* W-doped cubic SrTiO3 (Pm-3m) with 6.25% of the Ti sites substituted (1.0×10²¹ cm⁻³), periodically doped with neutral impurities, r2SCAN cell parameters from before doping, excluding SOC: r2SCAN meta-GGA (remark: the same calculation in HSE06 missed its lab check) theoretical doping-induced band gap change between the host-like band edges 0.068 eV
* Be-doped m-HfO2 (P21/c), 3.12 cat% Be, with 1.56% compensating O vacancies, epitaxially strained to the (001) plane of the polar phase at -2% biaxial strain, in its own lowest-energy orientation, single Hf31BeO63 SQS: r²SCAN+rVV10 (remark: not checked against measurements) ΔE vs. polar Pca21 film -51.3 meV per formula unit
* amorphous oxide with a metal composition of In:Ga:Zn = 2:1:2, O atom (bonded to 2 Ga and 2 Zn; 2.98 Å from the defect) at an O vacancy holding one H (charge +1; as H on metal; the missing O was bonded to 2 In and 1 Zn; nearest metals In at 2.0 Å, Zn at 2.1 Å, In at 2.1 Å, Zn at 2.9 Å and Ga at 3.6 Å): r2SCAN meta-GGA (remark: such values missed their lab check; a learned potential made the glass) ¹⁷O quadrupolar coupling constant C_Q -2.52 MHz, EFG asymmetry parameter η 0.42
* reaction Si3H8* → SiH3SiH2* + SiH3* on Si-terminated IrSi(011) (axes b < a < c) precovered with 2.5 CH2CHCH2 per nm², cell cross-section 1.57 nm^2: harmonic transition-state theory on r²SCAN+rVV10//rev-vdW-DF2 (remark: the same calculation in rev-vdW-DF2 missed its lab check on clean surfaces' barriers; the layer rearranges into a higher form than its reference, and a lower one may exist; the path may rise further; only an estimate, as no saddle converged; further bonds break past the saddle) log₁₀(k_−1/s⁻¹), reverse step, per site with θ = 1 for each reacting adsorbate, T = 300 °C -21.5, log10(sr) at 300 °C, with sr the reactive sticking coefficient without blocking by the layer -7.6
* diamond(100)-(2×1), with one H on each dimer atom, O atom (in OH; bonded to H, and to C of the surface) of reacted atomic O (turned into OH (with H from the slab, on C)), θ = 0.99 nm⁻²: PBEsol ΔSCF on r²SCAN+rVV10 geometries (remark: not checked against measurements; other products may be lower) O 1s BE shift from O with 2 bonded H neighbors in H2O vapor -3.15 eV
* diamond cubic Si (Fd-3m, no. 227), (Au(Si) + Cr(i)) complex, charge +1, spin 1, about C3v symmetry, nucleus: Cr with 9 Si at 2.49 to 2.77 Å and 1 Au at 2.59 Å, part of the defect and with the most spin: DD-PBE0 on HSE06 geometries (remark: not checked against measurements; may be spin-contaminated) ⁵³Cr quadrupolar coupling constant CQ 1.31 MHz
* (111) face of bare platinum, ordered monolayer of the amine C6H7N (R-NH2 → RNH2*, R = phenyl), molecular coverage 5 nm⁻², 2 per periodic cell: rev-vdW-DF2 (remark: not checked against measurements; not every molecule is bonded to the surface) ΔE_rxn per molecule (vs uncoated surface + gas, negative if favourable) -1.05 eV, area-normalized reaction energy with respect to the uncoated substrate and the vapor (negative values favorable) -5.2 eV/nm²
* Ge(111), with one H on each top Ge atom, band of the symmetric N-C stretch of CH3 bonded to N (3 modes per cell) at the reacting site after the step Ge-H* + Hf(NMe2)4 → Ge-Hf(NMe2)3* + HNMe2, 1.2 nm² cell: DFT (PBEsol) (remark: the product may have lower forms) bond length averaged over the stretching bonds 1.447 angstrom
* bixbyite Sc2O3, (Al(Sc) + F(O)) complex, charge -1, on the Sc site with 6 O at 2.12 Å, atom: F with 1 Al at 1.94 Å, 3 Sc at 2.19 to 2.32 Å and 1 O at 2.49 Å, part of the defect: r2SCAN meta-GGA ground-state partial charge on fluorine from Bader analysis -0.89 e
* a Si vacancy near the interface of nitrided SiO2 on Si(110), 2.7 Å into the Si from interface 1, at a site bonded to 4 Si: HSE06 hybrid DFT (remark: one site in one model; a nearby site is lower; a lower state of another sort isn't counted; the defect moves or rebonds away from this site; includes a wider rearrangement of the stack; its rebonding leaves an atom further out short of a bond; not converged with the cell's size; this method missed its lab check) thermodynamic transition level ε(+1/0) relative to the Si valence band maximum 0.32 eV, distance of the (+1/0) trap level below EC of Si 0.80 eV, thermodynamic charge-state transition energy (+1/0) measured from the valence band top of amorphous SiO2 3.80 eV, energy from the +1/0 transition level up to the amorphous SiO2 CBM 3.67 eV
* baddeleyite-type HfO2, (Lu(Hf) + Sn(Hf)) complex, charge +1, spin 1, about C1 symmetry, nucleus: O with 3 Hf at 2.05 to 2.21 Å, 2.58 Å from the atom with the most spin: r²SCAN on HSE06 geometries (remark: in a test radical the isotropic part was over 25% off the all-electron value) isotropic ¹⁷O HFCC -10.8 MHz, anisotropic ¹⁷O hyperfine coupling constant b (A∥ = a + 2b) -9.67 MHz
* ordered Hf0.5Zr0.5O2 (Cmmm, no. 65), Ca(Hf): r2SCAN meta-GGA unpaired electron number in the q = -1 state 1, unpaired electron number in the q = -2 state 0.0